Compound; Space group; System; Theory; Remark; Result
Ag2VO6P; C2/m; (20-1) surface plane, Ag2O termination above 3 O; r2SCAN; -; "occupied surface-state energy relative to the VBM 0.30 eV; mean in-plane tensile surface stress 0.6 N/m"
fergusonite NbYO4; -; (010) surface plane, 2 O termination above Y; r2SCAN; -; outward displacement of the outermost O atoms relative to the slab centre -0.03 angstrom
VO(S2O7)(SO4); P-1; (01-1) surface, ending in O over 2 O, S, O, VO, O, O, O and S; r2SCAN+rVV10; -; surface energy 0.15 J m⁻²
HfNa2Si2O7; P-1; N replacing O, atomic position 2i: 0.22, 0.61, 0.83; r2SCAN with HSE06 band edges; further charges may be stable; "no. of unpaired electrons for defect charge 0 1; no. of unpaired electrons for defect charge -1 0.00"